Simulation summary

compound & space group & case & functional & remark & result \\
\hline
Pt segregated at the Σ9 (221)[1-10] symmetric tilt grain boundary in bcc Mo & - & Γ = 1/0.89 atoms/nm² & DFT (PBEsol) & only its sign in r2SCAN was checked against measurements & effect of solute on work of separation, per solute atom, Rice-Wang (positive = cohesion-enhancing, negative = embrittling), ground-state solute site on either fracture surface 0.02 eV \\
C-type Y2O3 & - & Zr_Y-Hf_Y, charge +1, spin 1/2, on the Y site with 6 O at a mean 2.28 Å and the Y site with 6 O at a mean 2.28 Å, about C1 symmetry, nucleus: Y with 6 O at 2.23 to 2.44 Å, 3.82 Å from the atom with the most spin & PBEsol on HSE06 geometries & - & spin density integrated over the atom's Voronoi cell 0.124 electrons \\
the reaction Si3H8* → SiH3SiH2SiH2* + H* on Si-terminated TaSi2(10-12) precovered with 6.5 I per nm² & - & 1.53 nm² cell & harmonic transition-state theory on RPBE//rev-vdW-DF2 & the surface itself rearranges; an adsorbed state may be short-lived; the search may have missed a lower arrangement of the layer; the barrier may be far too high, as the top wasn't joined to the reactant; no saddle, as the path falls straight to the products; further bonds break past the saddle & log10(k_rev/s⁻¹) at 300 °C, per site at unit coverages 4.8 \\
hexagonal La2O3 & No. 164 & O_i center, μ_tot(q = +2) = 0 μB, μ_tot(q = +1) = 1 μB, q = +1 in a metastable atomic configuration & HISS & one charge is never the lowest (negative U); one vibration describes it poorly; the host also self-traps holes; from an extrapolated curve; such barriers missed their lab check, and real ones can be far lower & hole capture barrier from Marcus theory (initial charge state +1) 0.31 eV \\
gas-phase dissociation Mo(MeCp)(CO) → Mo(CO) + MeCp & - & - & CCSD(T)//ωB97X-D3(BJ) & not checked against measurements; some of this molecule's thresholds have a large triples correction; a ground state's spin is unsure & bond strength (BDE, 0 K) 4.33 eV \\
interstitial Ag impurity in carbon-doped silicon oxide (SiCOH) with 2 CH3 per 3 Si & - & charge q = +1, average of all cells & RPA on r²SCAN's orbitals & not checked against measurements; the glass is a bond-switching model; from 1 of 4 cells & r2SCAN-referenced change in the barrier to diffuse 10 Å away from the lowest site 0.06 eV \\
hydroxylated (001) surface of anatase TiO2 with 4.7 terminal OH groups per nm² & - & surface O atom (bonded to H and Ti, and to Ti of the adsorbate; donating an H bond to O; 0.1 Å above the adsorbate-free surface's top heavy atom) beside reacted Ti(NMe2)4 (turned into C8H25N4Ti (with H from the slab, on O)), surface coverage 0.78 nm⁻² & r²SCAN on r²SCAN+rVV10 geometries & the real surface's full reconstruction is left out; other products may be lower & ground-state partial charge on O from Bader analysis -1.27 e; QTAIM charge of O in the presence of the core hole, including the hole's charge -0.79 e \\
Mn_i in amorphous Si2N2O & - & charge q = 0, average of all cells & HSE06 on r²SCAN geometries & not checked against measurements; a learned potential made the glass; charge or spin leaves the guest in some cells; an electronic state is unsure; the guest binds to a flaw of the glass in some cells; the glass settles at the lowest site, which raises the barrier & activation barrier for moving 10 Å from the ground-state site 3.03 eV \\
Si2CN4 & No. 41 & Er_Si center & DD-RSH-CAM & - & nearest-neighbour Er–N distance, charge state -1 2.17 Å; magnitude of the Er displacement from its lattice site for defect charge -1 0.53 Å \\
Si2H6 adsorbed on Si-terminated MnP-type RhSi(011) (axes b < a < c) precovered with 4.4 CH2CHCH2 per nm² & - & 1.58 nm² of surface per periodic cell & optB88-vdW//rev-vdW-DF2 & the same calculation in rev-vdW-DF2 missed its lab check on clean surfaces; an adsorbed state may be short-lived & binding energy to the surface (negative if bound) -0.48 eV \\
amorphous Ni72Al18N10 & - & melt-quenched, begun with parallel moments & DFT (PBEsol) & a learned potential made the glass & mean local moment magnitude 0.00 μ_B; largest local magnetic moment magnitude 0.03 μ_B \\
antiparallel bilayer of GaSe-type AlSe on SnS2 in AbC CbbC stacking & - & bottom-up stacking notation, uppercase anions, strained into a commensurate 1×1 cell & rev-vdW-DF2 & not checked against measurements; sensitive to the choice of valence shells & energy relative to AbC AccA stacking 74.63 meV per unit cell; interlayer separation measured between the facing planes of atoms 3.748 Å \\
amorphous ternary oxide containing indium and zinc in a mole ratio of 5 to 1 & - & O atom (bonded to 2 In and 2 Zn; 2.64 Å from the defect) at interstitial H (charge +1; as a hydroxyl; nearest metals Zn at 2.3 Å, Zn at 2.3 Å, In at 2.5 Å, In at 2.6 Å and In at 2.7 Å) & HSE06 on r²SCAN geometries & such values missed their lab check; a learned potential made the glass & ¹⁷O QCC (C_Q) -1.00 MHz \\
AlN(0001), with three F for every four top Al atoms & - & C atom (bonded to 3 H and C; C-C 1.55 Å) of intact adsorbed ZnEt2, coverage 1.00 per nm² & r²SCAN ΔSCF on r²SCAN+rVV10 geometries & its lab check passed, but had no case like this; the slab has an unscreened polarization field; the slab's own field lowers the top's lines by roughly 0.55 eV against the substrate's; at best metastable, as a reacted form is lower; a bond of the surface opens & C 1s core ionization energy (relative to the vacuum level of the surface with no adsorbate, calibrated using one experimental peak) 291.44 eV \\
W(CO)6 on aminated m-HfO2(001) with 3.8 nm⁻² of bridging NH2 and 3.8 nm⁻² of bridging OH & - & coverage 0.95 per nm², reacted: WC6H2NO6 (with NH2 from the surface, on Hf) & RPBE-D3//r²SCAN+rVV10 & not checked against measurements; the surface is metastable, as it has a lower form; other products may be lower & reactive adsorption energy relative to the gas-phase molecule (negative = exothermic) -0.49 eV \\
CH3CH(CH3)OH(a) → CH3C(CH3)OH(a) + H(a) on Ru(0001) precovered with 1.3 1,5-COD/nm² & - & 1.59 nm² cell, cod: 1,5-cyclooctadiene & optB88-vdW//rev-vdW-DF2 & the same calculation in rev-vdW-DF2 missed its lab check on clean surfaces' barriers; the clean surface's cell may differ in width & difference in gas-referenced transition-state energy between the covered and clean surfaces (covered − clean) 0.17 eV \\
ordered In0.25Al0.75P & No. 215 & Cu_In center, ordered alloy & HSE06 hybrid DFT & - & nearest-neighbour Cu–P distance, charge state +1 2.35 Å; magnitude of the Cu displacement from its lattice site for defect charge +1 0.01 Å; nearest-neighbour Cu–P distance, charge state 0 2.31 Å; magnitude of the Cu displacement from its lattice site for defect charge 0 0.08 Å; nearest-neighbour Cu–P distance, charge state -1 2.33 Å; magnitude of the Cu displacement from its lattice site for defect charge -1 0.01 Å \\
H interstitial near the amorphous ZrO2/amorphous Al2O3 interface & - & 1.4 Å inside a-Al2O3 from interface 2, coordinated by 1 O (q = +1) or 1 Zr (q = -1) & TASK & one site in one model; a metastable level in HSE06; includes a wider rearrangement of the stack; the H stays a proton, with its electrons on the stack's own atoms; its depth differs with its charge; the same calculation in HSE06 missed its lab check & (+1/0) charge transition level above the VBM of amorphous ZrO2 4.28 eV \\
atomic H adsorbed on Ru/Si-terminated CsCl-type RuSi(110) precovered with 10.3 H per nm² & - & 0.97 nm² of surface per periodic cell & rev-vdW-DF2 & an adsorbed state may be short-lived & adsorbate net charge from Bader charge analysis -0.13 e; adsorption-induced work function change -0.12 eV; top harmonic vibrational frequency of the adsorbed species 1864 cm-1 \\
α-cristobalite SiO2(101) with a single-silanol surface concentration of 4.9 × 10¹⁴ cm⁻² & - & reaction O-Ti(OEt)3* + H2O → O-Ti(OH)(OEt)2* + EtOH (co-reactant's ligand exchange; following O-H* + Ti(OEt)4 → O-Ti(OEt)3* + EtOH; the grafted Ti is bonded to one O of the surface), calculated in a cell of 1.63 square nanometers & rev-vdW-DF2//r²SCAN+rVV10 & r2SCAN+rVV10 missed its lab check on barriers & forward barrier from the adsorbed state 0.31 eV; ΔE‡ relative to separated reactants -0.36 eV; activation barrier for the reverse reaction, starting from the adsorbed products 0.20 eV; overall energy barrier including desorption (largest rise from any state to a subsequent one) 0.98 eV \\
gaseous P(NEtMe)2(OH) & - & name: bis(ethylmethylamino)(hydroxy)phosphine & binary-encounter-Bethe (BEB) theory on Hartree-Fock orbitals with an ωB97M-V threshold & this method missed its lab check & maximum total electron-impact ionization cross section 25.1 Å² \\
oxygen vacancy with incorporated hydrogen near the interface of amorphous HfO2 on amorphous SiO2, model 2 & - & distance from interface 1 into the amorphous HfO2: 0.3 Å & HSE06 hybrid DFT & one site in one model & total spin moment in charge state 0 1 μ_B; length of the shortest bond formed by the H atom, with Si, charge state 0 1.628 Å; intrinsic atomic orbital charge, H atom, q = 0 -0.22 e; maximum Hirshfeld spin moment on a single atom (Si), charge state 0 0.31 μ_B \\
the aqueous oxidation of the Si-Si bond of SiHF2-SiH3 (a cluster model of silicon) by ClO⁻ & - & 3 further explicit waters, etchant at 1 mol/L, multistep oxidation & PBE0-D3(BJ)/SMD//B3LYP-D4 & this method missed its lab check & ΔG(separated reactants → reactant complex) at 25 °C 30.0 kJ mol⁻¹; G(first intermediate, adduct) − G(separated reactants) at 25 °C 16.7 kJ mol⁻¹; ΔG(IM2) relative to isolated reactants (adduct, T = 25 °C) -13.8 kJ mol⁻¹; Gibbs energy of the third transition state relative to the separated reactants (Si-O forms, Si-Si breaks and O-Cl breaks, 25 °C) -0.9 kJ/mol; product-complex free energy at 25 °C, referenced to the free reactants -482.9 kJ mol⁻¹ \\
ZB InP & - & Ag_In center, lowest formation energy configuration for each q & HSE06 hybrid DFT & - & isotropic elastic dipole in charge state -2 with the Fermi level at the VBM (positive for lattice expansion) -1.4 eV \\
one Cd atom on free-standing monolayer 1H-WSe2 with two neighbouring Se vacancies in the upper face & - & - & RPBE on r²SCAN+rVV10 geometries & the same calculation in r2SCAN+rVV10 missed its lab check & E_b at the lowest-energy site, relative to the free atom (positive = bound) -0.72 eV; penetration transition-state energy vs. free atom 4.75 eV; energy relative to an adatom on the pristine sheet at its deepest site 0.58 eV; energy of the penetration transition state referenced to the adatom on the pristine sheet 4.60 eV \\
BaZrO3 perovskite (2 Gd_Ba + 1 Ba vacancy per 8 f.u.) & - & lowest-energy ordering among those sampled, stress-free, SG Pmm2, pseudocubic lattice parameters ordered a ≤ b ≤ c & DFT-LDA & the same calculation in PBEsol on the r2SCAN+rVV10 structure missed its lab check & high-frequency dielectric constant along a 4.79; ε_∞ along b 4.88; optical-frequency dielectric constant for E ∥ c 4.87 \\
extra Ir atom in PSG with P:Si = 1:8 & - & +1 charge state, Fermi level at the middle of the gap, averaged over supercells using the most stable site in each & PBEsol on r²SCAN geometries & not checked against measurements; the glass is a bond-switching model & formation energy in the Ir-rich limit (bulk Ir reference) 5.37 eV; insertion energy relative to an isolated Ir atom -3.00 eV \\
amorphous 3:2:1 indium-gallium-zinc oxide & - & Zn atom (bonded to 5 O; 3.86 Å from the defect) at interstitial H (charge +1; as a hydroxyl; nearest metals In at 2.3 Å, In at 2.5 Å, In at 2.6 Å, Zn at 2.7 Å and In at 2.8 Å) & r2SCAN meta-GGA & such values missed their lab check; a learned potential made the glass & ⁶⁷Zn quadrupole coupling constant (C_Q) 29.8 MHz; asymmetry parameter of the nuclear quadrupole interaction 0.72 \\
the reaction AlH(hfac)* → Al(hfac)* + H* on Cu(111) & - & hfac: hexafluoroacetylacetonate & harmonic transition-state theory on r²SCAN+rVV10//rev-vdW-DF2 & the same calculation in rev-vdW-DF2 missed its lab check on barriers & log10 of the forward rate coefficient in s⁻¹ at 200 °C 11.8; log10 of the forward rate coefficient in s⁻¹ at 300 °C 12.1; log10 of the forward rate coefficient in s⁻¹ at 400 °C 12.3; log10(k_rev/s⁻¹) at 300 °C, per site at unit coverages 11.2 \\
transition state 1 in the aqueous-phase Sc–N scission of the ScN model cluster Sc(OH)F(H2O)-NHSc(OH)2(H2O) by HCl & - & 3 further explicit waters, etchant at 1 mol/L, its parts already together, a path on which the metal first binds the new group; at this point: Sc-Cl forms & ωB97M-V/SMD//B3LYP-D4 & - & Wiberg bond index of the Sc–N bond to the leaving group 0.52; IAO partial charge of the central Sc 1.43 e; IAO charge q(N) of the leaving atom -1.01 e; Sc-Cl Wiberg bond order (forming bond) 0.21 \\
Ru(0001)/a-SiO2/Ru(0001) (+1.1 O/nm²) & - & added N atom (bonded to 2 Si at 1.65 Å with an angle of 135°; 4.4 Å into the amorphous SiO2 from the electrode's outer plane) at N on O's site (4.4 Å into the amorphous SiO2 from the electrode's outer plane) in a stack & LAK ΔSCF on r²SCAN geometries & atoms' shifts narrowly missed their lab check; one small model of the interface; the oxide's binding energies are probably too high & N 1s CEBE (zero at E_F, scale calibrated to one measured line) 394.32 eV \\
amorphous 5:1:6 indium-gallium-zinc oxide & - & O atom (bonded to 1 In and 3 Zn; 3.81 Å from the defect) at an O vacancy (charge +2; the missing O was bonded to 1 In, 1 Ga and 2 Zn; nearest metals Zn at 1.9 Å, Zn at 2.2 Å, Ga at 2.4 Å, In at 2.6 Å and Zn at 3.1 Å) & r2SCAN meta-GGA & not checked against measurements; a learned potential made the glass; without the cell's charged background, about 0.2 eV higher per unit of positive charge; with the core hole its sign may differ & ΔE_B(O 1s, initial state) with respect to the pristine-film O average 0.27 eV; ΔE_B(O 1s, initial state) with respect to the same site in the defect-free cell -0.20 eV \\